Calculated properties

compound & space group & system & method & result \\
\hline
TaWN2 & P-6m2 & - & DFT-PBEsol & electronic DOS in a window of about ±0.2 eV centered on the Fermi energy 0.409 states/eV per atom; average Fermi velocity 5.563 10⁵ m/s \\
W$_{2}$CSi(11-20) slab & P-6m2, #187 & 5.9 Å thick & DFT-r2SCAN & WF 4.35 eV \\